hexagonal Mg$_{3}$Ir$_{2}$PdIn$_{3}$ (space group P$\bar{6}$2m, #189) / DFT-HSE06 / ΔE$_{f}$: -0.41 eV per atom
monoclinic NaLiCa$_{2}$AsP (space group Pm, #6) / DFT-HSE06 / ΔE$_{f}$: -0.99 eV per atom